DFT results

1. YCo₂SiP [No. 107]: PBEsol+DMFT largest lasting magnetic moment of any d shell in the paramagnetic regime 0.240 Bohr magnetons, max. instantaneous d moment 1.371 Bohr magnetons
2. S [P32], Mg substituting for S (site 1 of 2), 1 in 27: r²SCAN+D3(BJ)-ATM substitution energy E_sub -1.29 eV
3. Sr₂Ag [No. 140]: r²SCAN+SOC DOS within ~0.2 eV of EF 0.805 states/eV per atom
4. RhSnS [P-1], Sb substituting for S, 1 in 12: DFT (LDA) computed HOMO-LUMO energy gap ΔEHL 0.000 eV
5. Zr10Ga2Cd3In [Fmm2]: PET-OMat-S (machine-learned potential) maximum phonon frequency at Γ (simulation cell) 208.9 cm⁻¹, alloy formation enthalpy from the I4/mcm parent compounds Zr₅GaCd₂ and Zr₅GaIn₂ 0.050 meV/atom
6. SrPd₃P [No. 12], Pd_Sr (q = 0), 30-site supercell, all Δμ = 0 relative to the elemental phases: DFT-PBEsol defect formation enthalpy ΔHf 3.53 eV
7. GaAl₂PAs₂ [No. 71]: optB88-vdW DOS within ~0.2 eV of EF 0.420 states/eV per atom
8. MgZn₂WN₄ [No. 121]: DFT-HSE06 unit cell dimension a 4.704 angstrom, c lattice constant 9.000 angstrom, ρ_calc 6.587 g/cm3, average nearest-neighbor distance 1.937 angstrom, smallest interatomic separation 1.862 angstrom
9. V3CrSe8 [R-3m], Sb substituting for Se (next to 1 Cr and 2 V), 1 in 16: r²SCAN+rVV10 (remark: doubtful: the cells may differ in a second way, such as a distortion that only some of them made, so their differences needn't come from the stated change) DOS within ~0.4 eV of EF 0.490 states/eV per atom, spin polarisation near the Fermi level 59.19 %, total spin moment per cell 11.07 Bohr magnetons, maximum spin magnetic moment on a single atom 2.746 Bohr magnetons
10. ordered Cd₀.₇₅Zn₀.₂₅S₀.₅Te₀.₅ (11-20) [No. 156], film thickness 8.5 Å: PBEsol+D3(BJ) E_vac − E_CBM 4.03 eV
11. titanium disulfide (TiS₂) [No. 186], two-dimensional crystal, number of layers: 2: HSE06+D3 computed minimum direct band gap 1.107 eV
12. TiPd₂ [No. 139], Li_Pd, 1 out of 18: r²SCAN+rVV10+SOC DOS within ~0.4 eV of EF 0.576 states/eV per atom
13. CaTlTeI [No. 160], V_Te (q = 0), 28-site supercell, all Δμ = 0 relative to the elemental phases: SevenNet-l3i5 (machine-learned potential) (remark: doubtful: it includes the strain energy of another functional's geometry) defect formation enthalpy ΔHf 2.29 eV
14. RuCoAl2 [Pmm2], neutral Ru vacancy (next to 8 Al), 24-atom cell, from the pure elements: DFT-PBEsol defect formation enthalpy ΔHf 1.45 eV
15. Ba₃Hf₃AsP₅ [No. 8]: DFT-r2SCAN bulk modulus K 75 GPa
16. CaLaRh₂ [No. 123], V_Ca (q = 0), simulation box of 32 atoms: DFT (LDA) DOS within ~0.4 eV of EF 0.505 states/eV per atom